Relaxed structures from a DFT study of the ligand transfer F* + HBr → Br* + HF, which hands Br to a top Al atom (originally bonded to 2 O and 2 F) on fluorinated α-Al2O3(0001), with 10.2 F per nm²

They can include metastable forms and reference structures, such as a clean host or a free molecule. Learned potentials proposed many of the starting structures, and made any amorphous part.

A slab (Al56BrF28HO70), relaxed in r2SCAN+rVV10 with the first 42 atoms held:
156
Lattice="12.5758 0 0 -6.2879 10.891 0 0 0 27.5" pbc="T T F"
F 8.126 1.446 6.001
F 3.639 3.002 6.001
F -0.848 4.56 6
F 7.23 6.113 6.001
F 2.74 7.672 6
F -1.755 9.225 6
F 6.331 10.783 6
Al 0.031 0.167 7.603
Al 8.114 1.724 7.604
Al 3.624 3.28 7.603
Al -0.867 4.836 7.604
Al 7.217 6.391 7.604
Al 2.726 7.947 7.604
Al -1.766 9.503 7.603
F 8.436 0.029 8.319
F 3.944 1.584 8.319
F -0.547 3.14 8.318
F 7.538 4.697 8.318
F 3.046 6.253 8.318
F -1.445 7.808 8.318
F 6.639 9.364 8.318
O 11.106 0.622 8.385
O 1.325 1.072 8.357
O 6.614 2.178 8.385
O 9.409 2.628 8.357
O 2.123 3.734 8.385
O 4.918 4.184 8.357
O -2.368 5.29 8.385
O 0.427 5.74 8.357
O 5.716 6.846 8.385
O -4.065 7.295 8.357
O 1.225 8.402 8.385
O 4.02 8.852 8.357
O -3.267 9.957 8.384
O -0.472 10.407 8.357
Al 5.508 1.033 9.221
Al 1.017 2.589 9.221
Al 9.102 4.145 9.221
Al 4.61 5.701 9.221
Al 0.118 7.257 9.221
Al -4.372 8.813 9.221
Al 3.712 10.369 9.221
Al 2.663 0.47 9.543
Al 10.745 2.025 9.544
Al 6.256 3.582 9.542
Al 1.764 5.138 9.54
Al -2.728 6.693 9.543
Al 5.359 8.25 9.542
Al 0.865 9.806 9.543
O 4.291 0.106 10.469
O 6.814 0.523 10.489
O 9.608 0.899 10.471
O -0.203 1.665 10.468
O 2.32 2.083 10.483
O 5.12 2.454 10.463
O 7.883 3.222 10.468
O 10.406 3.636 10.487
O 0.626 4.012 10.465
O 3.389 4.781 10.46
O 5.917 5.196 10.484
O 8.712 5.567 10.468
O -1.101 6.334 10.468
O 1.422 6.75 10.488
O 4.222 7.125 10.466
O 6.985 7.89 10.469
O -3.067 8.306 10.491
O -0.271 8.68 10.469
O 2.492 9.446 10.47
O 5.017 9.861 10.488
O -4.761 10.235 10.469
Al 0.015 0.01 11.295
Al 8.095 1.567 11.303
Al 3.609 3.124 11.288
Al -0.885 4.677 11.292
Al 7.201 6.232 11.297
Al 2.71 7.789 11.293
Al -1.78 9.344 11.3
Al 5.376 1.03 11.823
Al 0.886 2.585 11.819
Al 8.963 4.139 11.824
Al 4.48 5.7 11.815
Al -0.012 7.255 11.82
Al -4.503 8.811 11.822
Al 3.576 10.366 11.823
O 11.152 0.513 12.631
O 3.855 1.692 12.629
O 6.673 2.063 12.621
O 2.169 3.626 12.624
O 4.692 4.051 12.626
O -2.322 5.181 12.627
O 0.204 5.596 12.648
O 2.968 6.365 12.643
O 5.765 6.74 12.628
O 1.272 8.295 12.632
O -3.217 9.852 12.639
O 8.355 0.136 12.667
O 1.102 0.929 12.65
O 9.188 2.483 12.653
O -0.626 3.249 12.651
O 7.453 4.803 12.656
O 8.29 7.154 12.651
O -1.523 7.921 12.655
O 3.798 8.71 12.651
O 6.561 9.474 12.653
O -0.693 10.267 12.663
Al 2.736 0.578 13.579
Al 10.811 2.123 13.579
Al 6.303 3.669 13.593
Al 1.838 5.232 13.566
Al -2.662 6.795 13.575
Al 5.425 8.348 13.581
Al 0.93 9.906 13.594
Al 12.461 0.006 13.889
Al 7.959 1.561 13.902
Al 3.49 3.116 13.879
Al -1.015 4.667 13.882
Al 7.067 6.225 13.89
Al 2.584 7.784 13.883
Al -1.911 9.351 13.901
O 2.374 1.981 14.728
F 5.074 2.585 14.669
O 10.454 3.531 14.734
O 5.959 5.093 14.738
O 1.482 6.635 14.723
O -3.015 8.202 14.741
O 5.065 9.756 14.737
O 6.856 0.422 14.773
F 9.533 1.008 14.818
O -0.422 1.521 14.763
O 7.668 3.081 14.764
F 0.549 4.123 14.808
O 3.172 4.63 14.753
F 8.636 5.685 14.805
O -1.326 6.181 14.757
F 4.147 7.235 14.797
O 6.768 7.745 14.763
F -0.341 8.77 14.808
O 2.27 9.293 14.769
F -4.837 10.35 14.807
O -2.211 10.871 14.781
Al 0.875 2.429 15.51
Al 8.955 3.991 15.511
Al 4.458 5.534 15.518
Al -0.02 7.07 15.488
Al -4.519 8.657 15.514
Al 3.564 10.202 15.517
Al 5.366 0.84 15.619
F 5.22 1.796 16.965
F 0.864 2.674 17.121
F 8.952 4.268 17.117
F 4.418 5.834 17.119
F -0.01 7.277 17.108
F -4.529 8.951 17.118
F 3.534 10.442 17.129
Br -0.808 9.897 17.811
H 5.074 0.228 18.427

A slab (Al56BrF28HO70), relaxed in r2SCAN+rVV10 with the first 42 atoms held:
156
Lattice="12.5758 0 0 -6.2879 10.891 0 0 0 27.5" pbc="T T F"
F 8.126 1.446 6.001
F 3.639 3.002 6.001
F -0.848 4.56 6
F 7.23 6.113 6.001
F 2.74 7.672 6
F -1.755 9.225 6
F 6.331 10.783 6
Al 0.031 0.167 7.603
Al 8.114 1.724 7.604
Al 3.624 3.28 7.603
Al -0.867 4.836 7.604
Al 7.217 6.391 7.604
Al 2.726 7.947 7.604
Al -1.766 9.503 7.603
F 8.436 0.029 8.319
F 3.944 1.584 8.319
F -0.547 3.14 8.318
F 7.538 4.697 8.318
F 3.046 6.253 8.318
F -1.445 7.808 8.318
F 6.639 9.364 8.318
O 11.106 0.622 8.385
O 1.325 1.072 8.357
O 6.614 2.178 8.385
O 9.409 2.628 8.357
O 2.123 3.734 8.385
O 4.918 4.184 8.357
O -2.368 5.29 8.385
O 0.427 5.74 8.357
O 5.716 6.846 8.385
O -4.065 7.295 8.357
O 1.225 8.402 8.385
O 4.02 8.852 8.357
O -3.267 9.957 8.384
O -0.472 10.407 8.357
Al 5.508 1.033 9.221
Al 1.017 2.589 9.221
Al 9.102 4.145 9.221
Al 4.61 5.701 9.221
Al 0.118 7.257 9.221
Al -4.372 8.813 9.221
Al 3.712 10.369 9.221
Al 2.664 0.47 9.543
Al 10.745 2.025 9.544
Al 6.256 3.582 9.542
Al 1.765 5.137 9.54
Al -2.728 6.693 9.543
Al 5.359 8.25 9.542
Al 0.865 9.806 9.543
O 4.291 0.105 10.469
O 6.814 0.521 10.489
O 9.608 0.898 10.471
O -0.203 1.664 10.469
O 2.32 2.083 10.484
O 5.12 2.454 10.462
O 7.883 3.223 10.467
O 10.406 3.636 10.486
O 0.627 4.012 10.465
O 3.388 4.782 10.459
O 5.917 5.197 10.483
O 8.712 5.568 10.469
O -1.101 6.334 10.468
O 1.422 6.751 10.488
O 4.222 7.126 10.466
O 6.985 7.89 10.469
O -3.067 8.306 10.492
O -0.27 8.679 10.47
O 2.492 9.445 10.47
O 5.017 9.861 10.489
O -4.76 10.235 10.47
Al 0.015 0.009 11.297
Al 8.094 1.568 11.303
Al 3.61 3.125 11.29
Al -0.885 4.676 11.29
Al 7.201 6.232 11.297
Al 2.711 7.79 11.292
Al -1.78 9.345 11.299
Al 5.376 1.031 11.825
Al 0.888 2.583 11.819
Al 8.961 4.139 11.825
Al 4.48 5.701 11.814
Al -0.012 7.254 11.819
Al -4.504 8.811 11.822
Al 3.577 10.367 11.822
O 11.154 0.512 12.632
O 3.854 1.691 12.628
O 6.675 2.062 12.617
O -0.626 3.248 12.648
O 2.171 3.625 12.624
O 4.691 4.055 12.621
O -2.322 5.18 12.626
O 2.967 6.366 12.643
O 5.765 6.742 12.628
O 1.269 8.294 12.637
O -3.217 9.851 12.641
O 8.356 0.136 12.666
O 1.104 0.928 12.652
O 9.189 2.483 12.651
O 7.451 4.803 12.657
O 0.204 5.598 12.651
O 8.29 7.154 12.651
O -1.521 7.919 12.658
O 3.797 8.712 12.652
O 6.561 9.474 12.656
O -0.693 10.264 12.664
Al 2.74 0.579 13.585
Al 10.811 2.122 13.577
Al 6.298 3.666 13.598
Al 1.841 5.229 13.564
Al -2.666 6.793 13.573
Al 5.425 8.348 13.583
Al 0.932 9.911 13.591
Al 12.463 0.007 13.891
Al 7.953 1.562 13.903
Al 3.496 3.115 13.883
Al -1.016 4.662 13.879
Al 7.066 6.223 13.89
Al 2.587 7.785 13.882
Al -1.914 9.352 13.898
F 5.081 2.599 14.645
O 2.375 1.982 14.73
O 10.457 3.528 14.732
O 5.96 5.096 14.741
O 1.486 6.633 14.73
O -3.012 8.198 14.74
O 5.063 9.757 14.74
O 6.853 0.422 14.771
F 9.533 1.009 14.811
O -0.419 1.522 14.763
O 7.669 3.082 14.764
F 0.55 4.127 14.801
O 3.172 4.632 14.752
F 8.639 5.682 14.804
O -1.329 6.174 14.761
F 4.148 7.236 14.795
O 6.768 7.745 14.763
F -0.345 8.765 14.822
O 2.267 9.291 14.772
F -4.838 10.347 14.816
O -2.207 10.865 14.787
Al 0.876 2.434 15.508
Al 8.958 3.985 15.512
Al 4.458 5.531 15.521
Al -0.023 7.069 15.461
Al -4.517 8.653 15.513
Al 3.56 10.209 15.514
Al 5.372 0.805 15.665
F 5.177 1.856 16.931
F 0.85 2.712 17.114
F 8.971 4.256 17.119
F 4.404 5.853 17.117
F -0.027 7.284 17.102
F -4.499 8.905 17.123
F 3.508 10.463 17.124
H -0.368 8.796 17.596
Br -0.688 10.192 17.849

A slab (Al56BrF28HO70), relaxed in r2SCAN+rVV10 with the first 42 atoms held:
156
Lattice="12.5758 0 0 -6.2879 10.891 0 0 0 27.5" pbc="T T F"
F 8.126 1.446 6.001
F 3.639 3.002 6.001
F -0.848 4.56 6
F 7.23 6.113 6.001
F 2.74 7.672 6
F -1.755 9.225 6
F 6.331 10.783 6
Al 0.031 0.167 7.603
Al 8.114 1.724 7.604
Al 3.624 3.28 7.603
Al -0.867 4.836 7.604
Al 7.217 6.391 7.604
Al 2.726 7.947 7.604
Al -1.766 9.503 7.603
F 8.436 0.029 8.319
F 3.944 1.584 8.319
F -0.547 3.14 8.318
F 7.538 4.697 8.318
F 3.046 6.253 8.318
F -1.445 7.808 8.318
F 6.639 9.364 8.318
O 11.106 0.622 8.385
O 1.325 1.072 8.357
O 6.614 2.178 8.385
O 9.409 2.628 8.357
O 2.123 3.734 8.385
O 4.918 4.184 8.357
O -2.368 5.29 8.385
O 0.427 5.74 8.357
O 5.716 6.846 8.385
O -4.065 7.295 8.357
O 1.225 8.402 8.385
O 4.02 8.852 8.357
O -3.267 9.957 8.384
O -0.472 10.407 8.357
Al 5.508 1.033 9.221
Al 1.017 2.589 9.221
Al 9.102 4.145 9.221
Al 4.61 5.701 9.221
Al 0.118 7.257 9.221
Al -4.372 8.813 9.221
Al 3.712 10.369 9.221
Al 2.662 0.47 9.544
Al 10.748 2.026 9.542
Al 6.255 3.582 9.544
Al 1.765 5.138 9.543
Al -2.729 6.692 9.545
Al 5.358 8.249 9.542
Al 0.866 9.805 9.541
O 4.288 0.111 10.468
O 6.812 0.527 10.487
O 9.611 0.902 10.465
O -0.201 1.666 10.467
O 2.322 2.083 10.491
O 5.119 2.456 10.469
O 7.882 3.222 10.469
O 10.407 3.638 10.488
O 0.629 4.011 10.469
O 3.393 4.774 10.469
O 5.916 5.19 10.489
O 8.709 5.566 10.471
O -1.102 6.332 10.468
O 1.422 6.75 10.483
O 4.222 7.122 10.463
O 6.985 7.889 10.468
O -3.068 8.304 10.487
O -0.272 8.679 10.466
O 2.491 9.448 10.46
O 5.019 9.864 10.483
O -4.762 10.235 10.467
Al 0.015 0.009 11.296
Al 8.1 1.566 11.293
Al 3.61 3.121 11.301
Al -0.884 4.677 11.296
Al 7.196 6.234 11.304
Al 2.711 7.791 11.288
Al -1.783 9.344 11.293
Al 5.377 1.031 11.82
Al 0.886 2.588 11.821
Al 8.966 4.143 11.823
Al 4.478 5.698 11.824
Al -0.013 7.252 11.819
Al -4.51 8.807 11.824
Al 3.582 10.367 11.814
O 8.358 0.141 12.642
O 11.155 0.517 12.627
O 6.661 2.072 12.631
O 2.173 3.628 12.639
O -2.322 5.181 12.631
O 0.203 5.597 12.649
O 2.956 6.359 12.629
O 5.774 6.73 12.622
O 1.271 8.294 12.624
O 3.793 8.718 12.626
O -3.22 9.849 12.627
O -0.694 10.263 12.648
O 1.104 0.931 12.65
O 3.866 1.697 12.655
O 9.187 2.487 12.65
O -0.626 3.25 12.653
O 4.697 4.043 12.664
O 7.456 4.804 12.667
O 8.291 7.15 12.653
O -1.525 7.917 12.651
O 6.554 9.471 12.655
Al 2.727 0.572 13.576
Al 10.814 2.124 13.58
Al 6.32 3.683 13.595
Al 1.837 5.245 13.58
Al -2.663 6.791 13.58
Al 5.406 8.336 13.592
Al 0.94 9.9 13.566
Al 12.456 0.002 13.889
Al 7.973 1.56 13.882
Al 3.478 3.128 13.902
Al -1.013 4.673 13.889
Al 7.061 6.228 13.903
Al 2.591 7.784 13.879
Al -1.913 9.335 13.884
O 6.871 0.411 14.722
O 2.374 1.978 14.742
O 10.454 3.531 14.737
O 1.476 6.648 14.728
F 4.175 7.251 14.67
O -3.02 8.199 14.735
O 5.061 9.76 14.737
F 9.536 1.011 14.797
O -0.419 1.521 14.763
F 5.049 2.547 14.808
O 7.659 3.068 14.769
F 0.552 4.126 14.805
O 3.179 4.648 14.781
O 5.958 5.09 14.773
F 8.634 5.674 14.819
O -1.32 6.188 14.763
O 6.77 7.749 14.765
F -0.35 8.789 14.809
O 2.274 9.297 14.753
F -4.837 10.354 14.801
O -2.224 10.849 14.758
Al 5.371 0.847 15.489
Al 0.869 2.432 15.515
Al 8.953 3.978 15.517
Al -0.024 7.095 15.51
Al -4.52 8.662 15.511
Al 3.56 10.201 15.518
Al 4.468 5.511 15.616
F 4.327 6.46 16.967
F 5.39 1.053 17.109
F 0.855 2.731 17.118
F 8.924 4.212 17.13
F -0.031 7.338 17.121
F -4.524 8.952 17.114
F 3.519 10.499 17.119
Br 4.579 3.667 17.819
H 4.165 4.887 18.433
